Computed values

HfGeO4 (P-4m2) by MACE-MPA-0 (machine-learned potential) (remark: without LO-TO splitting) => highest zone-center phonon frequency 708 cm-1